Computed values

When RbTaSe3 (P63mc) is calculated with HSEsol, the formation energy is -1.1 eV/atom.

When CdB2O4 (C2) is calculated with DFT-r2SCAN, the formation energy is -2.2 eV/atom.

We ran r2SCAN+U on K2NaCrO4 (I-4) and found that its formation energy is -2.0 eV/atom.

We ran DFT-r2SCAN on Re2CaO6 (P21/c) and found that its formation energy is -2.1 eV/atom.

When Zn3RhRuSr (P6/mmm) is calculated with DFT-r2SCAN, the formation energy is -0.2 eV/atom.

We ran DFT-r2SCAN on CsAuTeO5 (C2/m) and found that its formation energy is -1.0 eV/atom.

We ran DFT-r2SCAN on AlAu2Mn2 (I4/mmm) and found that its formation energy is -0.3 eV/atom.

When HfTi2N3Br3 (Pmmn) is calculated with r2SCAN+D3, the formation energy is -1.7 eV/atom.

When MnPd2F6 (Cmmm) is calculated with r2SCAN+U, the formation energy is -1.9 eV/atom.

When NaB3O5 (Cc) is calculated with DFT-PBE, the formation energy is -2.4 eV/atom. Experimentally, Na2B6O10 (phase not stated) has a formation enthalpy of -4580.6 kJ/mol.

We ran DFT-r2SCAN on IrRh2O6 (P21/c) and found that its formation energy is -1.0 eV/atom.

When Rh4BaO8 (C2/m) is calculated with DFT-r2SCAN, the formation energy is -1.3 eV/atom.

We ran DFT-r2SCAN on BaLaRu2O6 (Cmmm) and found that its formation energy is -2.2 eV/atom.

We ran r2SCAN+U on MgHgCoWO6 (P1) and found that its formation energy is -1.8 eV/atom.

When SnMn2SeS3 (Amm2) is calculated with DFT-r2SCAN, the formation energy is -0.8 eV/atom.

We ran DFT-PBE on NaCoAsO4 (P21) and found that its formation energy is -1.3 eV/atom.

When NbS2Br2 (C2/m) is calculated with HSE06+D3, the formation energy is -1.0 eV/atom.

When Fe2ScSi2 (I4/mmm) (without spin polarization) is calculated with DFT-r2SCAN, the formation energy is -0.4 eV/atom.

We ran r2SCAN+rVV10 on VLi3S4 (P-43m) and found that its formation energy is -1.2 eV/atom.

We ran DFT-HSE06 on ULiKF8 (I-4) and found that its formation energy is -3.3 eV/atom.

When TiCs2SiS5 (P-1) is calculated with r2SCAN+rVV10, the formation energy is -1.4 eV/atom.

We ran DFT-r2SCAN on Mn2CrNbO6 (R3) and found that its formation energy is -2.4 eV/atom.

When BiTlF6 (R-3) is calculated with DFT-r2SCAN, the formation energy is -2.2 eV/atom.

We ran DFT-r2SCAN on BeSb2 (C2221) and found that its formation energy is 0.0 eV/atom.